Calculated properties

1. amorphous Sn59Al25Ga16 oxide: r2SCAN+rVV10 (remark: a learned potential made the glass) Born effective charge averaged over Al atoms 2.96 e, Born effective charge averaged over Ga atoms 3.06 e, Born effective charge averaged over O atoms -2.03 e, Born effective charge averaged over Sn atoms 4.08 e
2. La20Al20O60 glass (at.%), iron on the aluminum site (Fe_Al), mean over sites: HSE06 (remark: this method failed its lab check; a learned potential made the glass) effective Hubbard correlation energy U of the defect in the 0 charge state 2.39 eV, effective Hubbard correlation energy U of the defect in the -1 charge state 1.54 eV
3. (Al2O3)0.409(Lu2O3)0.165(HfO2)0.283(SiO2)0.142 glass: r2SCAN+rVV10 (remark: a learned potential made the glass; this method failed its lab check; its conductivities tend to be low) vibrational thermal conductivity at 600 K in the Allen–Feldman model 1.02 W/m·K
4. (ZnO)0.533(In2O3)0.212(SiO2)0.255 glass: r2SCAN+rVV10 (remark: a learned potential made the glass) density ρ 5.389 g/cc, Young's modulus of elasticity 88.036 GPa, average coordination number of the cations 4.712, mean bond distance 1.996 Å, formation energy -2.006 eV atom⁻¹